Simulation summary

interstitial O near the interface of SiO2 on 4H-SiC(11-20), 0.6 Å into the amorphous SiO2 from interface 1, bonded to 2 Si at charge +2, bonded to 2 Si at charge -2; r²SCAN (remark: one site in one model; a metastable level in HSE06; the defect moves or rebonds away from this site; the same calculation in HSE06 missed its lab check); transition level above valence band of 4H-SiC (+2/+1) 0.77 eV; transition level above valence band of 4H-SiC (+1/0) 0.45 eV